Computed values

crystal  symmetry  case  method  remark  result  experimental value
NiFe  R-3m  -  PBE  -  net magnetic moment 1.6 μB/atom  Fe0.5Ni0.5 (alloy, Fm-3m): saturation moment per atom = 1.56 μB (single crystal, 300 K, disordered, volume magnetization)
BiSbSe3  R3m  two-dimensional structure, number of layers: 1  PBEsol+D3  doubtful  ionization energy 5.7 eV  -
(1 1 0) half-Heusler RuNbSb surface  F-43m  thickness t = 4.4 Å  MACE-MPA-0 (machine-learned potential)  -  surface energy 1.6 J/m2  -
CrAs  Pnma  -  PBE  -  density of states within about 0.4 eV of the Fermi level 0.584 states/eV per atom; spin polarisation near the Fermi level 6.62 %; largest spin moment on one atom 2.341 μB  ordered moment = 1.7 μB (MnP type, for Cr)
Mg2GeZnO4  P2/m  -  MACE-MPA-0 (machine-learned potential)  -  formation energy -1.9 eV/atom  -
Pb3S2Se  P-3m1  -  PBEsol  -  lattice constant a 4.215 Å; lattice constant c 20.66 Å  -
HfTa2Nb2C5  Cm  B substituting for C (next to 3 Nb and 3 Ta), 1 in 15  r²SCAN+SOC  -  density of states within about 0.4 eV of the Fermi level 0.285 states/eV per atom  -
(0 1 0) Zn3Be3S4Se2 surface  Cm  thickness t = 5.6 Å  PBEsol  -  ionization energy 6.3 eV  -
(1 0 0) NiPt2Co4 surface  C2/m  thickness t = 12.7 Å  PBEsol  -  density of states within about 0.2 eV of the Fermi level 1.239 states/eV per atom; spin polarisation near the Fermi level -67.64 %; largest spin moment on one atom 1.911 μB  -
brookite (TiO2)  -  (0 1 0) surface, thickness t = 13.8 Å  PBEsol  -  electron affinity 5.5 eV  TiO2 (phase not stated): electron affinity = 4 eV
P2S3  P-1  two-dimensional structure, 2-layer-thick film  PBE+D3(BJ)  -  ionization energy 5.5 eV  -
Si7Ge  P-43m  Ge-site Sn, 1 out of 4  WC  doubtful: it includes the strain energy of another functional's geometry  substitution energy 0.5 eV  -